compound & symmetry & system & functional & result \\
\hline
TiPdGe & F4̄3m, No. 216 & - & LAK & calculated widest gap near the Fermi level 0.832 eV; calculated gap between filled and empty levels 0.832 eV \\
(101̄1) CoIn surface & P6/mmm, No. 191 & 10.4 Å film & r2SCAN & mean distance to the nearest neighbour 2.562 Å; distance between the film's outermost nuclei 9.543 Å; shortest distance between two atoms 2.426 Å \\